Q: What does r²SCAN+U give for GdMn₂O₅ in Pbam?
A: The gap slope with pressure is 5.3 meV/GPa, the computed gap slope with log volume is -0.88 eV, the computed least direct gap slope with log volume is -0.83 eV, the log moment slope with log volume is 0.16 and the hydrostatic bulk modulus is 167 GPa.

Task: estimate the DFT-r2SCAN result for NaGaSiO4 in P63.
Answer: gap slope with pressure 59.5 meV/GPa, computed gap slope with log volume -3.15 eV, computed least direct gap slope with log volume -3.15 eV and hydrostatic bulk modulus 52.9 GPa

Q: What does r²SCAN+rVV10 give for C₁₇H₁₄O₃ in Cmc2₁?
A: The gap slope with pressure is -110 meV/GPa, the computed gap slope with log volume is 1.31 eV, the computed least direct gap slope with log volume is 1.05 eV and the hydrostatic bulk modulus is 11.9 GPa.

Task: estimate the r²SCAN+U result for CoHO₅PZn in P1̄.
Answer: gap slope with pressure 9.6 meV/GPa, computed gap slope with log volume -0.52 eV, computed least direct gap slope with log volume -0.52 eV, log moment slope with log volume 0.00 and hydrostatic bulk modulus 54.3 GPa

Task: estimate the DFT-r2SCAN result for F₆IrSc in R3̄.
Answer: gap slope with pressure 19.4 meV/GPa, computed gap slope with log volume -0.40 eV, computed least direct gap slope with log volume -1.15 eV and hydrostatic bulk modulus 20.9 GPa

Q: What does r²SCAN+rVV10 give for CeCs₂S₃ in Cmcm?
A: The gap slope with pressure is 15.0 meV/GPa, the computed gap slope with log volume is -0.32 eV, the computed least direct gap slope with log volume is -0.29 eV and the hydrostatic bulk modulus is 21.2 GPa.

Q: What does r²SCAN+rVV10 give for BaSe₂Zn in P4₂/m?
A: The gap slope with pressure is 0.3 meV/GPa, the computed gap slope with log volume is -0.01 eV and the hydrostatic bulk modulus is 26.6 GPa.

Task: estimate the r²SCAN+rVV10 result for Sr2CaTe3 in Immm.
Answer: gap slope with pressure -68.6 meV/GPa, computed gap slope with log volume 2.61 eV, computed least direct gap slope with log volume 1.60 eV and hydrostatic bulk modulus 38.1 GPa

Q: What does DFT-r2SCAN give for Al₄O₁₅Sr₆Y₂ in C2?
A: The gap slope with pressure is 58.0 meV/GPa, the computed gap slope with log volume is -5.93 eV, the computed least direct gap slope with log volume is -5.61 eV and the hydrostatic bulk modulus is 102 GPa.

Q: What does DFT-r2SCAN give for Zn2Ti3O8 in R-3m?
A: The gap slope with pressure is 16.6 meV/GPa, the computed gap slope with log volume is -2.47 eV and the hydrostatic bulk modulus is 149 GPa.

Task: estimate the DFT-r2SCAN result for K₂O₉Ti₄ in C2/m.
Answer: gap slope with pressure 10.1 meV/GPa, computed gap slope with log volume -0.70 eV, computed least direct gap slope with log volume -0.88 eV and hydrostatic bulk modulus 68.6 GPa

Task: estimate the r²SCAN+U result for Co₂Nb₂O₇ in C2/m.
Answer: gap slope with pressure -24.6 meV/GPa, computed gap slope with log volume 2.20 eV, computed least direct gap slope with log volume 1.82 eV, log moment slope with log volume 0.04 and hydrostatic bulk modulus 89.2 GPa

Task: estimate the r²SCAN+rVV10 result for rock-salt PbTe in Fm3̄m.
Answer: gap slope with pressure -48.4 meV/GPa, computed gap slope with log volume 2.17 eV, computed least direct gap slope with log volume 2.17 eV and hydrostatic bulk modulus 44.9 GPa
Experiment gives it a pressure slope of the gap of -70 meV/GPa and a bulk modulus of 38.9 GPa (6-coordinated).

Q: What does r²SCAN+rVV10 give for Ba2AuN in R-3m?
A: The gap slope with pressure is -32.9 meV/GPa, the computed gap slope with log volume is 1.40 eV, the computed least direct gap slope with log volume is 1.00 eV and the hydrostatic bulk modulus is 42.7 GPa.

Task: estimate the r²SCAN+rVV10 result for CuF₂O₆S₂ in P1̄.
Answer: gap slope with pressure -35.6 meV/GPa, computed gap slope with log volume 0.80 eV, computed least direct gap slope with log volume 0.77 eV, log moment slope with log volume 0.01 and hydrostatic bulk modulus 22.4 GPa

Q: What does r²SCAN+U give for MnN₂O₆ in Pa3̄?
A: The gap slope with pressure is -41.7 meV/GPa, the computed gap slope with log volume is 1.40 eV, the computed least direct gap slope with log volume is 1.18 eV, the log moment slope with log volume is 0.02 and the hydrostatic bulk modulus is 33.7 GPa.